Simulation summary

Cu6 Pb1 (#166)
functional: r2SCAN+SOC
volume: 13.8 Å³ per atom

Ga6 Se1 Te8 (#156)
functional: r2SCAN+rVV10
volume: 26.2 Å³ per atom

Ag7 Pt2 (#139)
functional: EAM (force field)
volume: 16.2 Å³ per atom

C1 N5 Zr6 (#12), +2% [010] uniaxial strain
functional: SevenNet-0 (machine-learned potential)
volume: 12.5 Å³ per atom

Mo1 S1 Te1 (#187)
functional: r2SCAN+rVV10
volume: 21.6 Å³ per atom

SrPdIn3Ga (Cm), -1.5% uniaxial strain along [010]
functional: HSE06
volume: 23.5 Å³ per atom

Ag1 Al1 Cu1 Mn1 (#216), +1% biaxial strain parallel to (001)
functional: PBEsol
volume: 14.1 Å³ per atom

Hf1 Pd1 Si4 Zr2 (#6), +2.4% [100] uniaxial strain
functional: PBEsol
volume: 16.7 Å³ per atom

In$_2$Se (indium(I) selenide) (#224)
functional: rSCAN
volume: 51.9 Å³ per atom

In1 Mg2 N1 (#166)
functional: BEEF-vdW
volume: 17.5 Å³ per atom

Ag3 Cd6 Sr1 Zn1 (#38), at 2 gigapascals
functional: HSE06
volume: 21.9 Å³ per atom

Hg5 Mg1 Te6 (#156)
functional: SevenNet-l3i5 (machine-learned potential)
volume: 36.7 Å³ per atom